First-principles data

We ran HSE06 on a Te–F defect pair (Te_Si–F_i) in diamond cubic silicon (lowest-energy configuration for each charge state) and found that its lowest principal value of the defect elastic dipole, q = +1, Fermi energy at the valence-band maximum (expansion positive) is 12.9 eV, its median eigenvalue of Pij for q = +1 and EF = Ev (positive = lattice expansion) is 12.9 eV and its largest elastic dipole eigenvalue at charge +1, Fermi energy at the valence-band maximum (positive if the lattice expands) is 13.8 eV.
When SiF-covered Si-terminated MnP-type RhSi(011) (cell setting b < a < c) (cell cross-section 1.58 nm^2) is calculated with rev-vdW-DF2, the work function at a coverage of 0.6 per nm² is 4.98 eV, the average Bader charge per adsorbate at a coverage of 0.6 nm⁻² is 0.35 e, the work function at a coverage of 2.5 per nm² is 5.23 eV, the average Bader charge per adsorbate at a coverage of 2.5 nm⁻² is 0.37 e, the work function at a coverage of 5.1 per nm² is 5.59 eV and the average Bader charge per adsorbate at a coverage of 5.1 nm⁻² is 0.36 e.